r²SCAN+rVV10 gives Ga4Rb3AsBr12 (space group I23) an E_f of -1.26 eV atom⁻¹. DFT-r2SCAN predicts that ordered Hg0.5Cd0.5CO3 (space group P2) has an E_f of -1.24 eV atom⁻¹. DFT-r2SCAN predicts that Ba2MgB2O6 (space group R-3m) has an E_f of -3.02 eV atom⁻¹. r²SCAN+rVV10 predicts that ZrAs (space group Fm-3m) has an E_f of -1.29 eV atom⁻¹. DFT-r2SCAN gives LaCuSnH (space group P-3m1) an E_f of -0.59 eV atom⁻¹. r²SCAN+D4 gives TiBr2F2 (space group I4/mmm) an E_f of -2.48 eV atom⁻¹. r²SCAN+D4 predicts that Hg2SbBr (space group Pmma) has an E_f of -0.23 eV atom⁻¹. r²SCAN+rVV10 predicts that NbAgRb2S4 (space group Fddd) has an E_f of -1.19 eV atom⁻¹. rev-vdW-DF2 gives Ba5Sb2Te5F6 (space group Cm) an E_f of -2.44 eV atom⁻¹. r²SCAN+rVV10 predicts that nepheline (AlNaSiO4) (spin polarization neglected) has an E_f of -3.00 eV atom⁻¹. Experiment gives AlNaSiO4 (nepheline, P63) a formation enthalpy of -2092.8 kJ/mol (298 K). r²SCAN+D4 predicts that PCl9Te (space group P4/n) has an E_f of -0.81 eV atom⁻¹. DFT-r2SCAN gives ThIrB4 (space group I4/mmm) an E_f of -0.64 eV atom⁻¹. r²SCAN+rVV10 predicts that Ni2KTe3 (space group R-3m) has an E_f of -0.43 eV atom⁻¹. r²SCAN+rVV10 predicts that TlK2Cl3 (space group Cmmm) has an E_f of -1.91 eV atom⁻¹. DFT-r2SCAN gives Li3Cu4CoO8 (space group C2/m) an E_f of -1.23 eV atom⁻¹. DFT-r2SCAN predicts that InCsO2 (space group R-3m) has an E_f of -1.63 eV atom⁻¹. r²SCAN+rVV10 gives Sr4H4I3Br (space group P4mm) an E_f of -1.44 eV atom⁻¹. DFT-r2SCAN gives ThPtTe (space group P4/nmm) an E_f of -1.34 eV atom⁻¹. r²SCAN+rVV10 gives Hg5O (space group R-3m) (no spin) an E_f of -0.07 eV atom⁻¹. DFT-r2SCAN predicts that PtRh6Li4Ge6 (space group Im-3m) has an E_f of -0.49 eV atom⁻¹. r²SCAN+rVV10 gives Bi3PbAc4 (space group R-3m) an E_f of -1.10 eV atom⁻¹. r²SCAN+rVV10 predicts that InCs2BrF4 (space group P4/mmm) has an E_f of -2.74 eV atom⁻¹. DFT-r2SCAN predicts that Sn7HfBa8O24 (space group R-3m) has an E_f of -2.62 eV atom⁻¹. r²SCAN+rVV10 gives Pt2Ta (space group Cmcm) an E_f of -0.82 eV atom⁻¹.